Calculated properties

B3LYP run on CsMnBr3 (P63/mmc) finished: lattice parameter a = 7.993 Å, lattice constant c = 6.707 Å [observed: a = 7.609 Å (CsNiCl3 type)]
RPBE run on α-MnAs (P63/mmc) finished: lattice parameter a = 3.749 Å, lattice constant c = 5.584 Å [observed: a = 3.72, c = 5.7 Å (NiAs type)]